1. baddeleyite-type HfO2, Fe at the Hf position (FeHf), charge -2, spin 2, about C1 symmetry, nucleus: O with 3 Hf at 2.09 to 2.15 Å, 2.45 Å from the atom with the most spin: r2SCAN on HSE06 geometries ¹⁷O CQ 1.35 MHz, atomic spin population (Voronoi partitioning) 0.027 electrons